DFT results

Compound & Case & Functional & Remark & Thermodynamic charge-state transition energy (+2/+1) measured from the valence band top of amorphous Al₂O₃ [eV] \\
\hline
V_O with 2 added H near the a-Al₂O₃/a-SiO₂ interface & 1.2 Å into the amorphous Al2O3 from interface 1 & r2SCAN & one site in one model; a metastable level in HSE06; the defect moves or rebonds away from this site; the same calculation in HSE06 missed its lab check & 3.65 \\